Calculations on TiNbO₄(100) surface (I-4m2, no. 119) (5.9 Å film) with revPBE yield a net magnetization of 0.03 μB/atom.

Calculations on RuMnO₄(010) surface (Cmmm, no. 65) (9.6 Å film) with GGA-PBE (remark: doubtful: the cells may be in different spin or electronic states, so their differences needn't come from the stated change) yield a net magnetization of 0.54 μB/atom.